Co<sub>2</sub>VNbSb<sub>2</sub> (P-4m2) was studied in PBEsol, where its wavenumber of the lowest-lying optical phonon at the Brillouin zone centre (negative if imaginary) equals 97.67 cm⁻¹.
Within HSE06, WIn<sub>3</sub>Te<sub>2</sub> (I4/mmm) is found to have a wavenumber of the lowest-lying optical phonon at the Brillouin zone centre (negative if imaginary) of -29.43 cm⁻¹.
AlMg<sub>4</sub>Ir<sub>4</sub>B (C2/m) was studied in r²SCAN, where its wavenumber of the lowest-lying optical phonon at the Brillouin zone centre (negative if imaginary) equals 84.03 cm⁻¹.
Within PBEsol, KICl<sub>2</sub> (R-3m) is found to have a wavenumber of the lowest-lying optical phonon at the Brillouin zone centre (negative if imaginary) of 18.53 cm⁻¹, a mean clamped-ion dielectric constant of 3.506, an isotropically averaged refractive index n(λ → ∞) of 1.872 and an optical birefringence (extraordinary minus ordinary) of 0.529.
Pb<sub>4</sub>AgNi (P4/mmm) was studied in LDA, where its wavenumber of the lowest-lying optical phonon at the Brillouin zone centre (negative if imaginary) equals 27.24 cm⁻¹.
SnPtO4 (P2/m) was studied in MACE-MPA-0 (machine-learned potential) (remark: doubtful), where its wavenumber of the lowest-lying optical phonon at the Brillouin zone centre (negative if imaginary) equals 47.03 cm⁻¹.
Within r²SCAN, Zn<sub>3</sub>Co<sub>6</sub>Mo<sub>2</sub>Cr (Cmmm) is found to have a wavenumber of the lowest-lying optical phonon at the Brillouin zone centre (negative if imaginary) of 128.6 cm⁻¹.
Within PET-MAD-S 1.6 (machine-learned potential), NbTa2Mo (Fm-3m) is found to have a wavenumber of the lowest-lying optical phonon at the Brillouin zone centre (negative if imaginary) of 116.1 cm⁻¹.
Within PBEsol, LaRu2SiAs (I4mm) is found to have a wavenumber of the lowest-lying optical phonon at the Brillouin zone centre (negative if imaginary) of 118.4 cm⁻¹, a phonon-limited basal-plane resistivity at 300 K of 35.39 μΩ-cm, a phonon-limited electrical resistivity ρ<sub>c</sub> at 300 K of 11.83 μΩ-cm, an electron-phonon coupling constant λ of 0.303 and an electron mean free path at 300 K of 7.902 nm.
Within r²SCAN, CuAu<sub>2</sub>Hf (P4/mmm) (on the lattice of TaAu2Cu) is found to have a wavenumber of the lowest-lying optical phonon at the Brillouin zone centre (negative if imaginary) of 83.89 cm⁻¹.
Within r²SCAN, epsilon-Cu3Sn (Pmmn) is found to have a wavenumber of the lowest-lying optical phonon at the Brillouin zone centre (negative if imaginary) of 92.98 cm⁻¹.
ordered ZnS<sub>0.4</sub>Se<sub>0.6</sub> (Imm2) (-1.2% uniaxial strain along [010]) was studied in PBEsol, where its wavenumber of the lowest-lying optical phonon at the Brillouin zone centre (negative if imaginary) equals 53.38 cm⁻¹, its mean clamped-ion dielectric constant equals 6.871 and its isotropically averaged refractive index n(λ → ∞) equals 2.621.
MnTi<sub>2</sub>B<sub>2</sub> (Cmmm) was studied in HSE06, where its wavenumber of the lowest-lying optical phonon at the Brillouin zone centre (negative if imaginary) equals 239.2 cm⁻¹.
Within HSE06+D3, CdAt<sub>2</sub> (R-3m) (at 0.5 GPa) is found to have a wavenumber of the lowest-lying optical phonon at the Brillouin zone centre (negative if imaginary) of 37.72 cm⁻¹.
ordered In<sub>0.25</sub>Ga<sub>0.75</sub>P<sub>0.25</sub>Sb<sub>0.75</sub> (Pmm2) was studied in PBEsol, where its wavenumber of the lowest-lying optical phonon at the Brillouin zone centre (negative if imaginary) equals 35.75 cm⁻¹.
Within r²SCAN, SnAlLa (P-6m2) is found to have a wavenumber of the lowest-lying optical phonon at the Brillouin zone centre (negative if imaginary) of -62.60 cm⁻¹.